First-principles data

With RPBE on rescaled r²SCAN geometries, we obtain for the Ru_Cu-C_i pair in tetragonal CuAl2 (space group I4/mcm) (modelled in a 96-site supercell of the θ phase) (remark: not checked against measurements; only an order of magnitude, with no vibrational entropy) a log₁₀ Keq for the pairing reaction X + Y ⇌ XY at 100 °C (dilute limit, concentrations normalized per host atom) of 3.0 and a log₁₀ Keq for the pairing reaction X + Y ⇌ XY at 400 °C (dilute limit, concentrations normalized per host atom) of 2.3. Calculations on the Ta_Ru-C_i pair in hexagonal Ru (space group P6_3/mmc) (supercell with 96 lattice sites) with PBEsol on rescaled r²SCAN geometries (remark: not checked against measurements; only an order of magnitude, with no vibrational entropy) yield a log₁₀ Keq for the pairing reaction X + Y ⇌ XY at 100 °C (dilute limit, concentrations normalized per host atom) of 3.9 and a log₁₀ Keq for the pairing reaction X + Y ⇌ XY at 400 °C (dilute limit, concentrations normalized per host atom) of 2.5.